Rb2WBr6 (I4/mmm) by r2SCAN meta-GGA -> formation energy -1.27 eV/atom; vs expt.: Rb2WBr6 (Fm-3m): formation enthalpy -1106 kJ/mol (single crystal, 298 K)
Ba2IrH5 (P4/nmm, no. 129) by DFT (PBE) -> volume 16.5 Å³/atom